Calculated properties

compound & functional & remark & E_B(Y 3d5/2) (interior site ~4 Å deep, E_vac = 0, calibrated to one experimental line) [eV] \\
\hline
hydroxyl-terminated bixbyite Y2O3(111) with 3.1 bridging OH groups per square nanometer & HSE06 ΔSCF on r²SCAN+rVV10 geometries & its lab check passed, but had no case like this; its calibration, in a metal, may not carry over & 160.01 \\